Computed values

At the GGA-PBEsol level, Mn3NiCu2Al6 [P2/m] (remark: doubtful: it includes the strain energy of another functional's geometry) shows a formation energy of -0.31 eV/atom.
According to MACE-MPA-0 (machine-learned potential), an ultrathin sheet of InSe has a formation energy of -0.53 eV/atom.
At the vdW-DF-cx level, ZrTiTa4Si12 [P2, no. 3] (remark: doubtful: it includes the strain energy of another functional's geometry) shows a formation energy of -0.57 eV/atom.
At the PET-OMat-S+D3(BJ) (machine-learned potential) level, SnSSe [P3m1, no. 156] (P3m1 order with 20% unlike pairs) shows a formation energy of -0.45 eV/atom.